DFT results

Task: estimate the DFT (r2SCAN) result for YBi2O4At (space group P4/mmm).
Answer: shortest Bi–O bond length 2.24 Å, shortest Y–O bond length 2.39 Å and shortest Bi–At bond length 3.71 Å

Task: estimate the DFT (r2SCAN) result for Sc2NiAl (space group P4/mmm).
Answer: shortest Sc–Ni bond length 2.73 Å and shortest Sc–Al bond length 2.94 Å

Task: estimate the DFT (r2SCAN) result for UPdSn (space group P6_3/mmc).
Answer: shortest Pd–Sn bond length 2.86 Å and smallest uranium–uranium separation d_min 2.96 Å

Task: estimate the r²SCAN+rVV10 result for AuBi (space group Fm-3m).
Answer: shortest Au–Bi bond length 2.92 Å

Q: What does DFT (r2SCAN) give for La3Cu4 (space group Cmcm)?
A: The smallest copper–copper separation d_min is 2.49 Å and the shortest La–Cu bond length is 3.02 Å.

Q: What does DFT (r2SCAN) give for Sc4Pt (space group I4/m)?
A: The shortest Sc–Pt bond length is 2.81 Å.

Task: estimate the DFT (r2SCAN) result for NbW2Fe9 (space group R-3m).
Answer: smallest iron–iron separation d_min 2.37 Å, shortest W–Fe bond length 2.75 Å and shortest Nb–Fe bond length 2.76 Å

Q: What does r²SCAN+rVV10 give for ordered In0.5Al0.5Se (space group C2/m)?
A: The shortest Al–Se bond length is 2.37 Å and the shortest In–Se bond length is 2.84 Å.

Q: What does DFT (r2SCAN) give for FeCo4Ge (space group C2/m)?
A: The smallest cobalt–cobalt separation d_min is 2.42 Å, the shortest Fe–Co bond length is 2.45 Å and the shortest Co–Ge bond length is 2.46 Å.

Q: What does DFT (r2SCAN) give for ScCr2Al4 (space group I4/mmm)?
A: The smallest chromium–chromium separation d_min is 2.55 Å, the smallest aluminum–aluminum separation d_min is 2.61 Å and the shortest Sc–Al bond length is 2.85 Å.

Task: estimate the DFT (r2SCAN) result for LaFe2SiB (space group I4mm).
Answer: shortest Fe–B bond length 2.03 Å, shortest Fe–Si bond length 2.32 Å and shortest La–Si bond length 3.11 Å

Q: What does r²SCAN+rVV10 give for La4CBi2 (space group I4/mmm)?
A: The shortest La–C bond length is 2.57 Å and the shortest La–Bi bond length is 3.38 Å.

Task: estimate the DFT (r2SCAN) result for SmNi4Sn2 (space group I4/mcm).
Answer: smallest nickel–nickel separation d_min 2.48 Å, shortest Ni–Sn bond length 2.53 Å and shortest Sm–Ni bond length 3.02 Å

Q: What does DFT (r2SCAN) give for CaPd4ZnAl2 (space group R-3m)?
A: The shortest Pd–Zn bond length is 2.46 Å, the shortest Pd–Al bond length is 2.57 Å and the shortest Ca–Pd bond length is 3.04 Å.

Q: What does DFT (r2SCAN) give for Fe5Ni4 (space group I4/mmm)?
A: The smallest iron–iron separation d_min is 2.44 Å and the shortest Fe–Ni bond length is 2.49 Å.

Task: estimate the DFT (r2SCAN) result for ScRuAl5 (space group P4/mmm).
Answer: shortest Ru–Al bond length 2.49 Å, smallest aluminum–aluminum separation d_min 2.69 Å and shortest Sc–Al bond length 2.91 Å

Task: estimate the r²SCAN+rVV10 result for LaBiSb (space group Cmce).
Answer: smallest antimony–antimony separation d_min 2.85 Å, smallest bismuth–bismuth separation d_min 3.17 Å and shortest La–Sb bond length 3.22 Å

Q: What does DFT (r2SCAN) give for BaPd2Au10 (space group Fmmm)?
A: The shortest Pd–Au bond length is 2.74 Å, the smallest gold–gold separation d_min is 2.77 Å and the shortest Ba–Au bond length is 3.27 Å.

Q: What does DFT (r2SCAN) give for Mg5Ni6Sn (space group Cmmm)?
A: The shortest Mg–Ni bond length is 2.61 Å and the shortest Ni–Sn bond length is 2.61 Å.

Q: What does DFT (r2SCAN) give for Na2MgHfSe4 (space group P2/m)?
A: The shortest Hf–Se bond length is 2.67 Å, the shortest Mg–Se bond length is 2.73 Å and the shortest Na–Se bond length is 2.93 Å.

Q: What does r²SCAN+rVV10 give for Rb2CuInCl6 (space group Fm-3m)?
A: The shortest Cu–Cl bond length is 2.48 Å, the shortest In–Cl bond length is 2.53 Å and the shortest Rb–Cl bond length is 3.54 Å.

Task: estimate the r²SCAN+U result for La3AcCu2O8 (space group P4mm).
Answer: shortest Cu–O bond length 2.01 Å, shortest La–O bond length 2.38 Å and shortest Ac–O bond length 2.44 Å

Q: What does DFT (r2SCAN) give for CsAuPb2 (space group Cmcm)?
A: The shortest Au–Pb bond length is 2.94 Å and the shortest Cs–Pb bond length is 3.88 Å.

Q: What does DFT (r2SCAN) give for La2HgGe2 (space group P4/mbm)?
A: The smallest germanium–germanium separation d_min is 2.50 Å, the shortest Hg–Ge bond length is 3.13 Å and the shortest La–Ge bond length is 3.13 Å.

Q: What does DFT (r2SCAN) give for BaCuGe (space group P213)?
A: The shortest Cu–Ge bond length is 2.41 Å and the shortest Ba–Cu bond length is 3.22 Å.

Task: estimate the DFT (r2SCAN) result for Sc2Ni12Ge7 (space group P-6).
Answer: shortest Ni–Ge bond length 2.27 Å and shortest Sc–Ge bond length 2.86 Å

Task: estimate the r²SCAN+rVV10 result for Na3Mn2CrTe6 (space group C2/m).
Answer: shortest Cr–Te bond length 2.76 Å, shortest Mn–Te bond length 2.82 Å and shortest Na–Te bond length 3.17 Å

Task: estimate the r²SCAN+rVV10 result for Rb4InI5 (space group I4).
Answer: shortest In–I bond length 3.30 Å and shortest Rb–I bond length 3.61 Å

Task: estimate the DFT (r2SCAN) result for Rb3AgF7 (space group P4/mbm).
Answer: shortest Ag–F bond length 1.90 Å and shortest Rb–F bond length 2.74 Å

Q: What does DFT (r2SCAN) give for ScCu2Zn2Ga2 (space group C2/m)?
A: The smallest copper–copper separation d_min is 2.44 Å, the shortest Cu–Zn bond length is 2.49 Å, the shortest Zn–Ga bond length is 2.52 Å and the shortest Sc–Ga bond length is 2.84 Å.

Q: What does DFT (r2SCAN) give for EuZn2P2 (space group P-3m1)?
A: The shortest Zn–P bond length is 2.44 Å and the shortest Eu–P bond length is 2.99 Å.

Q: What does DFT (r2SCAN) give for NaSiBO4 (space group P6_3)?
A: The shortest B–O bond length is 1.46 Å, the shortest Si–O bond length is 1.62 Å and the shortest Na–O bond length is 2.24 Å.